DFT results

ZnCdHgMgTe₄ (space group I-4, No. 82) was studied in an optimally tuned hybrid (PBE-based), where its tuned SR EXX fraction equals 34.5 % and its Wannier function spread (tuning orbital) equals 3.50 Å².
Within an optimally tuned hybrid (PBE-based), InGa2O3N (space group R3m) is found to have a tuned SR EXX fraction of 21.9 % and a Wannier function spread (tuning orbital) of 1.75 Å².